Calculated properties

crystal	case	functional	dNN(K–Ge) at q = +1 [Å]
germanium	potassium in an interstitial position (K_i)	HSE	2.66